First-principles data

Formula; Space group; Method; B_0 [GPa]
tetragonal CuNiTe (copper nickel telluride); #129; DFT-r2SCAN; 104
NdBiO3; P4/nmm; r2SCAN+U; 49
orthorhombic ZrGeSi; #43; DFT-r2SCAN; 127
monoclinic Li4MgGa2SnO8; #12; DFT-r2SCAN; 131